Simulation summary

r²SCAN predicts that Pd2PtAu2 (R-3m) has a mean Bader basin volume (Pd) of 14.9 Å³, a mean Bader basin volume (Pt) of 16.4 Å³ and a mean Bader basin volume (Au) of 17.0 Å³.